Ga5AlN6 (P3m1), (0001) plane strained biaxially by -1.5% by PBE+D3 → hole mass (harmonic mean over directions) 0.535 m_e
BiOBr (Pnma) by rVV10 → hole mass (harmonic mean over directions) 1.226 m_e
CdMg2ZnS3Se (Cm) by PBEsol → hole mass (harmonic mean over directions) 0.480 m_e
InAl3O6 (R3) by PBEsol → hole mass (harmonic mean over directions) 2.124 m_e
MgZn3O4 (P3m1), (10-10) plane strained biaxially by -1.5% by PBE → hole mass (harmonic mean over directions) 0.819 m_e, energy relative to the unstrained cell 3.396 meV/atom, mean in-plane stress, positive in tension -2.649 GPa
InGa3Se4 (P3m1), at the lattice parameters of InGa3S4 by PBE+D3(BJ) → hole mass (harmonic mean over directions) 0.319 m_e
Mo2SSe3 (P-3m1), +1.5% (0001) biaxial strain, out-of-plane dimension fixed by LDA → hole mass (harmonic mean over directions) 0.772 m_e, energy relative to the unstrained cell 6.543 meV/atom, mean in-plane stress, positive in tension 3.586 GPa
Cs3ZnBr5 (I4/mcm), (001) plane strained biaxially by -1.5% by LDA (remark: doubtful) → hole mass (harmonic mean over directions) 2.071 m_e
HfZrGe2O8 (I-4) by mBJ (remark: doubtful) → hole mass (harmonic mean over directions) 1.681 m_e
Pb4HgSnS6 (P-3m1) by r²SCAN+rVV10 → hole mass (harmonic mean over directions) 0.284 m_e
KLaHf2O6 (Amm2), at 8 GPa by PBEsol (remark: doubtful) → hole mass (harmonic mean over directions) 1.264 m_e
BeCd2S2Se (P3m1) by PW91 → hole mass (harmonic mean over directions) 0.353 m_e
CdZrO2Br2 (P4mm), at 4 GPa by PBE+D3(BJ) (remark: doubtful) → hole mass (harmonic mean over directions) 1.544 m_e
HfZrSe4, nanosheet, uniaxially strained by +1% along a shortest lattice vector by LDA (remark: doubtful: the gap is so narrow that the bands may be inverted) → hole mass (harmonic mean over directions) 0.150 m_e
CdInGaTe4 (P222) by PBEsol+D3(BJ) → hole mass (harmonic mean over directions) 0.223 m_e, shear modulus (Hill average) 17.78 GPa, Young's modulus (Hill average) 46.69 GPa, Poisson's ratio (Hill average) 0.313, longitudinal speed of sound in a polycrystal 3.276 km/s
W4S3Se5 (P3m1) by r²SCAN+D3(BJ) → hole mass (harmonic mean over directions) 0.794 m_e